Calculated properties

Hf2ZrSnSe8 in P2/m / PBE+D3(BJ) / average Se-site bond length (3 nearest neighbors): 2.692 angstrom
ZrGe2SiSe8 in C2/m / LDA / average Se-site bond length (3 nearest neighbors): 2.562 angstrom
TaSnSe4 in P2/m / PBE+D3(BJ) / average Se-site bond length (3 nearest neighbors): 2.683 angstrom
NbMo3Se8 in Pm / PBE+D3(BJ) / average Se-site bond length (3 nearest neighbors): 2.572 angstrom
PtPdSe4 in P2_1/c / rev-vdW-DF2 / average Se-site bond length (3 nearest neighbors): 2.457 angstrom
MoReSe4 in Cm / PBE+D3(BJ) / average Se-site bond length (3 nearest neighbors): 2.533 angstrom